First-principles data

2H-aluminum nitride, substitutional Zr impurity at the Al site paired with a substitutional Zr impurity at the Al site, charge -2, atom: Zr with 5 N at 2.10 to 2.64 Å, part of the defect by HSE06 ΔSCF on r2SCAN geometries (remark: such values missed their lab check, which had only other elements; less sure, as charge may have moved towards the hole) -> Zr 3d core-level binding energy shift relative to substitutional Zr on the Al site in charge state +1 -5.10 eV
amorphous Al2O3 capped with amorphous ZrO2, Zr atom (bonded to 6 O at 1.96 to 2.24 Å; 2.5 Å from the defect's centre; 0.7 Å into the amorphous ZrO2 from the interface) at an O vacancy (charge +2; 0.9 Å into the amorphous Al2O3 from the interface) in a stack by HSE06 ΔSCF (remark: atoms' shifts narrowly missed their lab check; one small model of the interface; includes a wider rearrangement of the stack; atoms move off their sites) -> Zr 3d core-level shift relative to the same atom in the defect-free structure -0.09 eV